Calculated properties

Within TASK, Sn-on-In substitutional defect near the amorphous Al2O3/amorphous In3GaZn2O8 heterointerface (5-coordinated site (all O) in amorphous In3GaZn2O8, 2.4 Å away from interface 1) (remark: one site in one model; shallow levels aren't counted) is found to have a thermodynamically stable charge state for all Fermi levels in the gap of amorphous In3GaZn2O8 of 1 e.